Calculated properties

fluorite-type cobalt disilicide, (110) face, 7.5 Å thick film
functional: PBE
mean density of states in a window of roughly ±0.2 eV centred on EF: 0.642 states/eV per atom

β-tin, (110) face, 6.3 Å thick film
functional: PBE
remark: doubtful
mean density of states in a window of roughly ±0.2 eV centred on EF: 0.966 states/eV per atom

ScSn₃ (P6₃/mmc), (0001) face, 5.6 Å thick film
functional: r2SCAN
remark: doubtful
mean density of states in a window of roughly ±0.2 eV centred on EF: 0.501 states/eV per atom

CoAl (cobalt aluminide) (R3̄m), (101̄0) face, 5.4 Å thick film
functional: revPBE
mean density of states in a window of roughly ±0.2 eV centred on EF: 0.853 states/eV per atom
spin polarisation in the vicinity of the Fermi level: -30.58 %
highest spin moment of any atom: 1.365 Bohr magnetons

2H-tantalum disulfide, atomically thin sheet, layer count 4
functional: PW91
mean density of states in a window of roughly ±0.2 eV centred on EF: 0.742 states/eV per atom

CoFePt (Imm2), (100) face, 5.3 Å thick film
functional: RPBE
mean density of states in a window of roughly ±0.2 eV centred on EF: 1.011 states/eV per atom
spin polarisation in the vicinity of the Fermi level: -65.20 %
highest spin moment of any atom: 2.996 Bohr magnetons

NbS (niobium monosulfide) (P6̄m2), (112̄0) face, 6.5 Å thick film
functional: WC
mean density of states in a window of roughly ±0.2 eV centred on EF: 0.681 states/eV per atom

AgCdSb (F4̄3m), (110) face, 4.6 Å thick film
functional: PBE
mean density of states in a window of roughly ±0.2 eV centred on EF: 0.197 states/eV per atom

CsCl-type AgCd
functional: PW91
mean density of states in a window of roughly ±0.2 eV centred on EF: 0.249 states/eV per atom
mean Fermi velocity ⟨vF⟩: 15.35 10⁵ m/s

ω-zirconium (P6/mmm), (0001) face, 14.5 Å thick film
functional: rVV10
mean density of states in a window of roughly ±0.2 eV centred on EF: 1.245 states/eV per atom

Al₂CuIr (P4/mmm)
functional: PBEsol
mean density of states in a window of roughly ±0.2 eV centred on EF: 0.266 states/eV per atom
mean Fermi velocity ⟨vF⟩: 7.157 10⁵ m/s
G_Hill: 82.58 GPa
VRH Young's modulus: 215.0 GPa
elastic stiffness c11: 266.6 GPa
elastic stiffness c12: 134.5 GPa

HfN₂Ti (P4/mmm)
functional: RPBE
mean density of states in a window of roughly ±0.2 eV centred on EF: 0.395 states/eV per atom
mean Fermi velocity ⟨vF⟩: 7.617 10⁵ m/s

CoFe₂Pd (P4/mmm), (110) face, 3.9 Å thick film
functional: PBE
mean density of states in a window of roughly ±0.2 eV centred on EF: 0.859 states/eV per atom
spin polarisation in the vicinity of the Fermi level: -62.50 %
highest spin moment of any atom: 2.933 Bohr magnetons

GeSSe (P2/m), sheet, 1 layer
functional: LDA
mean density of states in a window of roughly ±0.2 eV centred on EF: 0.163 states/eV per atom

MoReS₈W₂ (Pm), atomically thin sheet, layer count 2
functional: rev-vdW-DF2
mean density of states in a window of roughly ±0.2 eV centred on EF: 0.497 states/eV per atom

BCV₂, slab cut parallel to the (110) plane, ~8 Å slab cut parallel to {100} of the cubic parent structure, with Ti occupying the outermost V sites
functional: PBEsol
mean density of states in a window of roughly ±0.2 eV centred on EF: 0.329 states/eV per atom

ReTi, slab cut parallel to the (010) plane, ~9 Å slab cut parallel to {110} of the cubic parent structure, with Al occupying the outermost Ti sites
functional: PBE
mean density of states in a window of roughly ±0.2 eV centred on EF: 0.734 states/eV per atom

AsNiRh (P4/nmm), (100) face, 5.3 Å thick film
functional: LDA
remark: doubtful
mean density of states in a window of roughly ±0.2 eV centred on EF: 0.667 states/eV per atom

CoCuSi₂ (Pmn2₁)
functional: PBE
mean density of states in a window of roughly ±0.2 eV centred on EF: 0.342 states/eV per atom

bcc indium, (110) face, 10.5 Å thick film
functional: PBEsol
remark: doubtful
mean density of states in a window of roughly ±0.2 eV centred on EF: 0.513 states/eV per atom

GaInPSb (R3m)
functional: PBE
mean density of states in a window of roughly ±0.2 eV centred on EF: 0.146 states/eV per atom

BaSi (barium monosilicide) (Cmcm), (001) face, 10.2 Å thick film
functional: rSCAN
mean density of states in a window of roughly ±0.2 eV centred on EF: 0.643 states/eV per atom

MnSe (manganese selenide) (Fm3̄m)
functional: PBE
remark: not the ground state
mean density of states in a window of roughly ±0.2 eV centred on EF: 0.522 states/eV per atom
mean Fermi velocity ⟨vF⟩: 5.428 10⁵ m/s
spin polarisation in the vicinity of the Fermi level: -15.53 %
highest spin moment of any atom: 4.338 Bohr magnetons

marcasite FeTe2 (Pnnm)
functional: LDA
mean density of states in a window of roughly ±0.2 eV centred on EF: 0.173 states/eV per atom

As₂Ga₃N (P3m1)
functional: MS2
mean density of states in a window of roughly ±0.2 eV centred on EF: 0.090 states/eV per atom

IrRu (Pmmn), (001) face, 19.0 Å thick film
functional: rev-vdW-DF2
mean density of states in a window of roughly ±0.2 eV centred on EF: 1.201 states/eV per atom

B27 titanium monosilicide, (010) face, 3.6 Å thick film
functional: PBE
mean density of states in a window of roughly ±0.2 eV centred on EF: 0.858 states/eV per atom

rock-salt ZrN (Fm-3m), (001) surface, 9.2 Å film
functional: LDA
mean density of states in a window of roughly ±0.2 eV centred on EF: 0.428 states/eV per atom

RuCuAl4 (P4/mmm), (101) surface, 6.7 Å film
functional: r2SCAN
remark: doubtful
mean density of states in a window of roughly ±0.2 eV centred on EF: 0.503 states/eV per atom

fcc La (Fm-3m)
functional: PBE
mean density of states in a window of roughly ±0.2 eV centred on EF: 1.940 states/eV per atom
mean Fermi velocity ⟨vF⟩: 4.104 10⁵ m/s

TiNbMo2 (Imm2), (010) surface, 8.8 Å film
functional: PBE
mean density of states in a window of roughly ±0.2 eV centred on EF: 1.091 states/eV per atom

Au₂Ba (P6/mmm)
functional: PBE+D3(BJ)
remark: doubtful
mean density of states in a window of roughly ±0.2 eV centred on EF: 0.312 states/eV per atom